compound & case & functional & remark & result \\
\hline
amorphous TiO2 with 4.1×10¹⁴ OH/cm² & reaction C5H13O3Si* + H2 → C5H14O3Si + H* at a full inhibitor layer of trimethoxy(propyl)silane (bound by Si(nPr)(OMe)3 + H* → SiC5H13O2* + CH4O; 2.0 per nm²), cell footprint 1.46 nm², gas pressure set to 10 Pa & transition-state theory on r²SCAN+rVV10 & this method missed its lab check on layers' densities and losses; one patch of a glass that a learned potential made; the loss may only thin the layer; with estimated vibrations & log10 of the net rate per site in s⁻¹, ignoring competing reactions (150 °C) -22.7; log10 of the net rate per site in s⁻¹, ignoring competing reactions (250 °C) -16.6; log10 of the net rate per site in s⁻¹, ignoring competing reactions (350 °C) -13.2; log10 of the net rate per site in s⁻¹, ignoring competing reactions (450 °C) -11.1 \\
clean (100) surface of TiN & reaction [C2H5O]* + MoCl5 → Cl* + [C2H5O]MoCl4 at a full inhibitor layer of ethanol (bound by EtOH → C2H5O* + ½ H2; 6.7 per nm²), cell footprint 1.78 nm², gas pressure set to 10 Pa & transition-state theory on rev-vdW-DF2//r²SCAN+rVV10 & not checked against measurements; each molecule is taken to wait as the bound ion; from a constrained structure, not a true saddle; the adsorbed precursor is ionized, so this holds only at about one per cell; the separated products may be too high; with estimated vibrations & log10 of the net rate per site in s⁻¹, ignoring competing reactions (250 °C) -12.7; log10 of the net rate per site in s⁻¹, ignoring competing reactions (400 °C) -10.4; log10 of the net rate per site in s⁻¹, ignoring competing reactions (550 °C) -8.9 \\
HfO2(-111) (monoclinic, hydroxylated, terminal OH 2.3/nm², bridging OH 2.3/nm²) & reaction OH* + aniline → NHPh* + H2O, cell footprint 1.31 nm², gas pressure set to 10 Pa & transition-state theory on ωB97M-V//r²SCAN+rVV10 & r2SCAN+rVV10 missed its lab check on sticking probabilities; a lower path may exist; an unconfirmed saddle; with estimated vibrations & log10 of the net rate per site in s⁻¹, ignoring competing reactions (150 °C) -5.5; log10 of the net rate per site in s⁻¹, ignoring competing reactions (250 °C) -1.3; log10 of the net rate per site in s⁻¹, ignoring competing reactions (350 °C) 1.3; log10 of the net rate per site in s⁻¹, ignoring competing reactions (450 °C) 1.6 \\
amorphous SiO2 with 4.1×10¹⁴ OH/cm² & reaction O-H* + MoF6 → O-MoF5* + HF at a full inhibitor layer of trimethoxy(propyl)silane (bound by Si(nPr)(OMe)3 + H* → SiC5H13O2* + CH4O; 2.8 per nm²), cell footprint 1.45 nm², gas pressure set to 10 Pa & transition-state theory on HSE06-D3(BJ)//r²SCAN+rVV10 & not checked against measurements; one patch of a glass that a learned potential made; the slab has a lower form; with estimated vibrations & log10 of the net rate per site in s⁻¹, ignoring competing reactions (250 °C) -21.8; log10 of the net rate per site in s⁻¹, ignoring competing reactions (400 °C) -16.8; log10 of the net rate per site in s⁻¹, ignoring competing reactions (550 °C) -13.5 \\
amorphous Si3N4 with surface densities of 4.3 NH2 and 4.3 NH per nm² & reaction [C5H7O2]* + Ru(cymene)(chd) → [C5H7O2]Ru(cymene)* + chd (Ru(cymene)(chd) = (1,3-cyclohexadiene)(p-cymene)ruthenium) at a full inhibitor layer of acetylacetone (enol) (bound by Hacac + NH2* → C5H7O2* + NH3; 3.4 per nm²), less one molecule per cell,, cell footprint 1.16 nm², gas pressure set to 10 Pa & transition-state theory on HSE06-D3(BJ)//r²SCAN+rVV10 & not checked against measurements; a spectator ligand has slipped on or left its metal; crowded by its periodic images; from a constrained structure, not a true saddle; its edge-sharing tetrahedra may be unusually reactive; one patch of a glass that a learned potential made; the products lie above the transition state; the slab has a lower form; with estimated vibrations & log10 of the net rate per site in s⁻¹, ignoring competing reactions (150 °C) -26.9; log10 of the net rate per site in s⁻¹, ignoring competing reactions (250 °C) -21.9; log10 of the net rate per site in s⁻¹, ignoring competing reactions (350 °C) -18.5 \\
amorphous Ta2O5 with 4.7×10¹⁴ OH/cm² & reaction [C2H3O2]* + MoO2Cl2 → Cl* + [C2H3O2]MoO2Cl* at a full inhibitor layer of acetic acid (bound by AcOH + OH* → C2H3O2* + H2O; 3.9 per nm²), cell footprint 1.27 nm², gas pressure set to 10 Pa & transition-state theory on rev-vdW-DF2//r²SCAN+rVV10 & not checked against measurements; a lower path may exist; from a constrained structure, not a true saddle; in the adsorbed product the ligand only bridges to the surface; one patch of a glass that a learned potential made; the product can fall back, so it assumes a further step that takes 1 s; the reference layer relaxed to a lower form; the slab has a lower form; the top may be a constrained point on the way into the layer; with estimated vibrations & log10 of the net rate per site in s⁻¹, ignoring competing reactions (250 °C) -10.0; log10 of the net rate per site in s⁻¹, ignoring competing reactions (400 °C) -11.1; log10 of the net rate per site in s⁻¹, ignoring competing reactions (550 °C) -11.8 \\
clean tungsten (110) surface & reaction [C5H14NSi]* + AlEt3 → Et* + [C5H14NSi]AlEt2* (AlEt3 = triethylaluminium) at a full inhibitor layer of (dimethylamino)trimethylsilane (bound by SiMe3(NMe2) → SiC5H14N* + ½ H2; 2.0 per nm²), cell footprint 1.48 nm², gas pressure set to 10 Pa & transition-state theory on r²SCAN+rVV10 & not checked against measurements; the product can fall back, so it assumes a further step that takes 1 s; with estimated vibrations & log10 of the net rate per site in s⁻¹, ignoring competing reactions (150 °C) -18.3; log10 of the net rate per site in s⁻¹, ignoring competing reactions (250 °C) -16.6; log10 of the net rate per site in s⁻¹, ignoring competing reactions (350 °C) -16.4 \\
bare Pt(111) & reaction HfCl4 → HfCl3* + Cl* at a full inhibitor layer of bis(dimethylamino)dimethylsilane (bound by SiMe2(NMe2)2 → SiC6H17N2* + ½ H2; 1.2 per nm²), less one molecule per cell,, 1.67 nm² cell, gas at 10 Pa & transition-state theory on r²SCAN+rVV10 & not checked against measurements; an unconfirmed saddle; the product can fall back, so it assumes a further step that takes 1 s; with estimated vibrations & log10 of the net rate per site in s⁻¹, ignoring competing reactions (150 °C) -1.4; log10 of the net rate per site in s⁻¹, ignoring competing reactions (250 °C) -0.9; log10 of the net rate per site in s⁻¹, ignoring competing reactions (350 °C) -0.6 \\
amorphous Al2O3 with 7.2×10¹⁴ OH/cm² & reaction O-H* + SiMe2(nOct)(NMe2) → O-SiMe2(nOct)* + HNMe2 (SiMe2(nOct)(NMe2) = (dimethylamino)dimethyl(octyl)silane), cell footprint 2.22 nm², gas pressure set to 10 Pa & transition-state theory on optB88-vdW//r²SCAN+rVV10 & r2SCAN+rVV10 missed its lab check on sticking probabilities; a lower path may exist; crowded by its periodic images; one patch of a glass that a learned potential made; the slab has a lower form & log10 of the net rate per site in s⁻¹, ignoring competing reactions (150 °C) -1.5; log10 of the net rate per site in s⁻¹, ignoring competing reactions (250 °C) 0.6; log10 of the net rate per site in s⁻¹, ignoring competing reactions (350 °C) -0.4; log10 of the net rate per site in s⁻¹, ignoring competing reactions (450 °C) -1.1 \\
bare Mo(110) & reaction Mo(cht)(CO)3 → Mo(cht)(CO)2* + CO* (Mo(cht)(CO)3 = tricarbonyl(cycloheptatriene)molybdenum) at a full inhibitor layer of butylphosphonic acid (bound by BuPO3H2 → PC4H10O3* + ½ H2; 5.9 per nm²), less one molecule per cell,, 1.54 nm² cell, gas at 10 Pa & transition-state theory on optB88-vdW//r²SCAN+rVV10 & not checked against measurements; from a constrained structure, not a true saddle; the final products' energy is unknown; the inhibitors move aside, over an unknown barrier; the reference layer relaxed to a lower form; with estimated vibrations & log10 of the net rate per site in s⁻¹, ignoring competing reactions (150 °C) -88.1; log10 of the net rate per site in s⁻¹, ignoring competing reactions (250 °C) -72.2; log10 of the net rate per site in s⁻¹, ignoring competing reactions (350 °C) -61.2 \\
Si0.5Ge0.5(100)(2×1) at 1 ML Cl coverage (one Cl on each dimer atom) & reaction Si2H6 → SiH2(SiH3)* + H* (opening one of the surface's Si-Ge bonds), cell footprint 1.22 nm², gas pressure set to 10 Pa & transition-state theory on rev-vdW-DF2//r²SCAN+rVV10 & this method missed its lab check on sticking probabilities; a lower path may exist; a lower, reacted state exists; one random arrangement of the alloy; the product can fall back, so it assumes a further step that takes 1 s; with estimated vibrations & log10 of the net rate per site in s⁻¹, ignoring competing reactions (150 °C) -18.3; log10 of the net rate per site in s⁻¹, ignoring competing reactions (250 °C) -15.6; log10 of the net rate per site in s⁻¹, ignoring competing reactions (350 °C) -15.1; log10 of the net rate per site in s⁻¹, ignoring competing reactions (450 °C) -14.7 \\
clean copper (111) surface & reaction [C2H5O]* + HfCp(NMe2)3 → NMe2* + [C2H5O]Hf(C5H5)(NMe2)2 (HfCp(NMe2)3 = (cyclopentadienyl)tris(dimethylamido)hafnium) at a full inhibitor layer of ethanol (bound by EtOH → C2H5O* + ½ H2; 4.7 per nm²), less one molecule per cell,, cell footprint 1.48 nm², gas pressure set to 10 Pa & transition-state theory on r²SCAN+rVV10 & not checked against measurements; from a constrained structure, not a true saddle; with estimated vibrations & log10 of the net rate per site in s⁻¹, ignoring competing reactions (150 °C) -0.7; log10 of the net rate per site in s⁻¹, ignoring competing reactions (250 °C) -1.1; log10 of the net rate per site in s⁻¹, ignoring competing reactions (350 °C) -1.3 \\
clean ruthenium (0001) surface & reaction Hf(OtBu)4 → Hf(OtBu)3* + OtBu* (Hf(OtBu)4 = tetrakis(tert-butoxo)hafnium) at a full inhibitor layer of ethanol (bound by EtOH → C2H5O* + ½ H2; 5.7 per nm²), less one molecule per cell,, cell footprint 1.57 nm², gas pressure set to 10 Pa & transition-state theory on optB88-vdW//r²SCAN+rVV10 & not checked against measurements; from a constrained structure, not a true saddle; the final products' energy is unknown; the inhibitors move aside, over an unknown barrier; with estimated vibrations & log10 of the net rate per site in s⁻¹, ignoring competing reactions (150 °C) -32.4; log10 of the net rate per site in s⁻¹, ignoring competing reactions (250 °C) -27.2; log10 of the net rate per site in s⁻¹, ignoring competing reactions (350 °C) -23.7 \\
hydroxylated monoclinic ZrO2(-111), with 4.5 bridging OH per nm² & reaction O-H* + HfCl4 → O-HfCl3* + HCl at a full inhibitor layer of acetylacetone (enol) (bound by Hacac + OH* → C5H7O2* + H2O; 3.0 per nm²), less one molecule per cell,, 1.33 nm² cell, gas at 10 Pa & transition-state theory on HSE06-D3(BJ)//r²SCAN+rVV10 & not checked against measurements; a lower path may exist; from a constrained structure, not a true saddle; the reference layer relaxed to a lower form; the top may be a constrained point on the way into the layer; with estimated vibrations & log10 of the net rate per site in s⁻¹, ignoring competing reactions (150 °C) 1.2; log10 of the net rate per site in s⁻¹, ignoring competing reactions (250 °C) 3.4; log10 of the net rate per site in s⁻¹, ignoring competing reactions (350 °C) 4.0 \\
wurtzite CoO(0001) with 5.7 bridging OH per nm² (a model of cobalt's native oxide) & reaction Ru(EtCp)2 → C14H17Ru* + H* (by C-H scission; Ru(EtCp)2 = bis(ethylcyclopentadienyl)ruthenium) at a full inhibitor layer of butanethiol (bound by BuSH + OH* → C4H9S* + H2O; 5.7 per nm²), less one molecule per cell,, 1.40 nm² cell, gas at 10 Pa & transition-state theory on HSE06-D3(BJ)//r²SCAN+rVV10 & not checked against measurements; from a constrained structure, not a true saddle; the final products' energy is unknown; with estimated vibrations & log10 of the net rate per site in s⁻¹, ignoring competing reactions (150 °C) -34.5; log10 of the net rate per site in s⁻¹, ignoring competing reactions (250 °C) -28.1; log10 of the net rate per site in s⁻¹, ignoring competing reactions (350 °C) -23.8 \\
Cu2O(100) surface bearing 5.6 bridging OH groups per nm², representing the native oxide of copper & reaction O-H* + HfCl4 → O-HfCl3* + HCl at a full inhibitor layer of acetylacetone (enol) (bound by Hacac + OH* → C5H7O2* + H2O; 2.8 per nm²), cell footprint 1.43 nm², gas pressure set to 10 Pa & transition-state theory on r²SCAN+rVV10 & not checked against measurements; with estimated vibrations & log10 of the net rate per site in s⁻¹, ignoring competing reactions (150 °C) -4.9; log10 of the net rate per site in s⁻¹, ignoring competing reactions (250 °C) -4.1; log10 of the net rate per site in s⁻¹, ignoring competing reactions (350 °C) -3.5 \\